We ran r²SCAN+D3(BJ) on 3R-TaS2 (-0.5% uniaxial strain parallel to [1-100]) and found that its calculated bandgap energy is 0.00 eV.

When Ni3AuIn2 (P6/mmm, hexagonal) (-2.4% biaxial (0001) strain at constant perpendicular cell length) is calculated with PBEsol, the calculated bandgap energy is 0.00 eV.

We ran HSE06 on TiCoPtAl (P4222) and found that its calculated bandgap energy is 0.00 eV.

We ran HSE06+D3 on C8H10 (Pbca, orthorhombic) (-4.5% equibiaxial strain in (100)) and found that its calculated bandgap energy is 6.99 eV.

We ran PBEsol on Au3Sn (I4/mmm) and found that its calculated bandgap energy is 0.00 eV.

As measured, NbGe2 (CrSi2 type, P6222) has a band gap of 0 eV (metallic, no gap). When NbGe2 (Pnma, orthorhombic) is calculated with optB88-vdW, the calculated bandgap energy is 0.00 eV.

We ran LDA on WRu5Si4 (P4/mmm, tetragonal) and found that its calculated bandgap energy is 0.00 eV.

We ran HSE06+D3(BJ) on C6H8Al2O4 (P-1) (at 6 GPa) and found that its calculated bandgap energy is 3.34 eV.

When SnHgZn2S4 (I-42m, tetragonal) (-3% equibiaxial strain in (001)) is calculated with DD-PBE0, the calculated bandgap energy is 1.72 eV.

We ran HSE06 on Pt10SnPb (Pmmm, orthorhombic) and found that its calculated bandgap energy is 0.00 eV.

We ran mBEEF on Na2PdNiO4 (P2/m, monoclinic) (↑↑↓ spin order) and found that its calculated bandgap energy is 0.15 eV.

We ran LDA on WMoRuNi (Pmm2, orthorhombic) (+1.6% [010] uniaxial strain, lateral dimensions fixed) and found that its calculated bandgap energy is 0.00 eV.